Calculated properties

Q: What does hybrid DFT (HSE06) give for CoSeCl (space group P3m1)?
A: The calculated band gap is 2.40 eV.